Computed values

compound & space group & case & functional & ΔE$_{sub}$ [eV] \\
\hline
Mg4Pt2PdAu & R-3m & Ag substituting for Pt, 1 in 8 & SevenNet-l3i5 (machine-learned potential) & 1.2 \\